MnNi<sub>7</sub> (space group No. 65) was studied in DFT-r2SCAN, where its magnetic moment equals 1.04 μB/atom.
Sb<sub>4</sub>Se<sub>3</sub> (space group No. 166) (ε<sub>biax</sub> = +3% in the (0001) plane) was studied in rev-vdW-DF2, where its volume equals 28.9 Å³/atom.